Calculated properties

Within DFT-PBE, Li3Co4O4F3 in I4/mmm (+1% biaxial strain in the (001) plane) is found to have a density of states within about 0.4 eV of the Fermi energy of 0.690 states/eV per atom, a spin polarization ratio near the Fermi energy of -78.84 %, a largest local spin magnetic moment μ_spin of 2.587 μ_B, an energy relative to the unstrained structure of 0.804 meV atom⁻¹ and a half-trace of the in-plane stress tensor (compression negative) of 1.783 GPa. Within DFT-PBEsol, ZnGeP2 in I-42d (on the lattice of SnGeP2) is found to have an average distance from each atom to its closest neighbor of 2.490 Å and a mean distance between the zinc site and the 4 closest atoms of 2.632 Å. triclinic Ba₄Hf₃ZrS₁₂ in P1̄, #2 (under uniaxial strain of -3% in the [001] direction, other dimensions fixed) was studied in PET-OMat-S+D3(BJ) (machine-learned potential), where its energy relative to the unstrained structure equals 10.33 meV atom⁻¹ and its axial stress under uniaxial loading (tensile positive) equals -4.720 GPa. monoclinic Si₄CSn₃ in Pm, #6 was studied in DFT (LDA), where its density of states within about 0.2 eV of the Fermi energy equals 0.212 states/eV per atom. tetragonal Si₂GeC in P4̄m2, #115 was studied in SevenNet-0 (machine-learned potential) (remark: doubtful: it relaxed to a cell whose proportions differ from the given one's by over 8%), where its heat of formation equals 0.2 eV atom⁻¹. orthorhombic Na₄Cr₄PAs₃ in Pmm2, #25 was studied in SCAN, where its density of states within about 0.4 eV of the Fermi energy equals 0.407 states/eV per atom, its spin polarization ratio near the Fermi energy equals 4.66 % and its largest local spin magnetic moment μ_spin equals 2.874 μ_B. Within DFT-PBEsol, tetragonal Sr₂ZrTiO₆ in P4/mmm, #123 is found to have an a-axis length of 5.655 Å, a unit cell dimension c of 4.035 Å, a volumetric mass density of 5.281 g/cm^3, an average distance from each atom to its closest neighbor of 2.138 Å and a minimum distance from Ti to any other atom of 1.935 Å. tetragonal HfTeF₂ in P4/mmm, #123 was studied in MS2 (remark: doubtful: the gap is so narrow that the bands may be inverted), where its electron effective mass m* equals 0.21 m_e. rhombohedral Li₂TaNbO₆ in R3, #146 ((101̄0) biaxial strain, ε∥ = +2.25%, ε⊥ = 0) was studied in HSE06@PBE, where its theoretical smallest direct gap equals 6.052 eV. hexagonal NbReS₄ in P6̄m2, #187 (2 GPa) was studied in rev-vdW-DF2, where its average volume per atom equals 18 Å³ per atom. Within DFT-PBEsol, monoclinic Pt₂PdNiSi₄ in Pm, #6 is found to have a heat of formation of -0.6 eV atom⁻¹. hexagonal V₂NbN₃ in P6̄, #174 ((0001) biaxial strain, ε = +2.25%) was studied in DFT-r2SCAN, where its a-axis length equals 5.121 Å, its unit cell dimension c equals 2.762 Å, its volumetric mass density equals 6.269 g/cm^3, its average distance from each atom to its closest neighbor equals 1.987 Å, its shortest Nb–neighbor distance in the first coordination shell equals 2.158 Å and its largest Nb–ligand distance in the first coordination shell equals 2.158 Å. Within WC, trigonal Cu₂InAlO₄ in P3̄m1, #164 is found to have an average volume per atom of 12 Å³ per atom. Within WC, an ultrathin sheet of GeBiSbS₄ is found to have an EA of 5.1 eV. monoclinic Pb₆SSe₃Te₂ in Pm, #6 (-1.5% [001] uniaxial strain) was studied in DFT-PBEsol (remark: doubtful: the gap is so narrow that the bands may be inverted), where its hole effective mass (harmonic mean over directions) equals 0.096 m_e. An ultrathin sheet of CrSnTe₃ was studied in MS2, where its magnetization M equals 0.6 μB per atom. rhombohedral PdSnSb₂ in R3m, #160 was studied in DFT-PBE, where its average volume per atom equals 32 Å³ per atom. Within SCAN, orthorhombic B₇N₂P₃As₂ in Imm2, #44 is found to have a theoretical VBM–CBM gap of 0.3 eV. rhombohedral LiAgTa₂O₆ in R32, #155 was studied in PET-OMat-S (machine-learned potential), where its average volume per atom equals 12 Å³ per atom. Within PET-OMat-S (machine-learned potential), rhombohedral CrIr₃Si₄ in R3, #146 is found to have an elastic constant C44 of 44.69 GPa. Within SCAN, tetragonal Mg₄SSeTe₂ in P4̄2m, #111 ((001) biaxial strain, ε = -1%) is found to have an energy relative to the unstrained structure of 0.634 meV atom⁻¹ and a half-trace of the in-plane stress tensor (compression negative) of -0.492 GPa. Within DFT (LDA), monoclinic SnSi₁₁ in Cm, #8 (under uniaxial strain of -2.25% in the [001] direction, other dimensions fixed) (remark: doubtful) is found to have an electron effective mass m* of 0.29 m_e. Sc4InN5 in I4/mmm was studied in DFT-PBE (remark: doubtful: the gap is so narrow that the bands may be inverted), where its electron effective mass m* equals 0.24 m_e. Within DFT-PBEsol, monoclinic In₂GaPAs₂ in Cm, #8 is found to have an a-axis length of 18.09 Å, a b-axis lattice constant of 4.155 Å, a unit cell dimension c of 8.316 Å, a volumetric mass density of 5.245 g/cm^3, an average distance from each atom to its closest neighbor of 2.478 Å and a ∠(a, c) of the conventional cell of 103.3 °.